Calculations on a Zn_Rh center in Al3Rh in No. 123 (1 in 8) with GGA-PBE yield a density of states N(E) averaged over approximately EF ± 0.4 eV of 0.402 states/eV per atom. With GGA-PBEsol, we obtain for a Nb_W center in delta-WN (1 in 18) a density of states N(E) averaged over approximately EF ± 0.4 eV of 0.493 states/eV per atom. With GGA-PBEsol, we obtain for a H_i (q = 0) center in Al12Mo in No. 204 (26-atom cell) a density of states N(E) averaged over approximately EF ± 0.4 eV of 0.305 states/eV per atom. With GGA-PBEsol, we obtain for Al4Zr3C6 in R-3m a density of states N(E) averaged over approximately EF ± 0.4 eV of 0.156 states/eV per atom.